We ran DFT (PBEsol) on Au2 Si2 Th1(100) in I4/mmm, #139 (slab thickness = 8.6 Å) and found that its surface formation energy is 1.3 J/m^2. We ran DFT-LDA on Ga1 In1 P1 Sb1(11-20) in P3m1, #156 (slab thickness = 6.3 Å) and found that its surface formation energy is 0.4 J/m^2. We ran SevenNet-l3i5 (machine-learned potential) on Al1 Ta3(001) in Cmcm, #63 (slab thickness = 9.3 Å) and found that its surface formation energy is 1.7 J/m^2. We ran HSE06 hybrid DFT on Sn2 Ta1(0001) in P6422, #181 (slab thickness = 12.3 Å) (remark: doubtful: it includes the strain energy of another functional's geometry) and found that its surface formation energy is 1.4 J/m^2. We ran DFT (PBEsol) on Ag1 F4 Mg1(001) in P21/c, #14 (slab thickness = 5.4 Å) and found that its surface formation energy is 0.4 J/m^2. We ran HSE06 hybrid DFT on Cl2 Cs1 Li1(100) in P4/nmm, #129 (slab thickness = 12.1 Å) and found that its surface formation energy is 0.2 J/m^2. We ran DFT (PBEsol) on the (100) surface of CaMgTaN3 in P21/m (11.5 Å film) and found that its surface formation energy is 2.1 J/m^2. When Ag5 Pt2(001) in C2/m, #12 (slab thickness = 12.4 Å) is calculated with DFT (PBEsol), the surface formation energy is 1.3 J/m^2.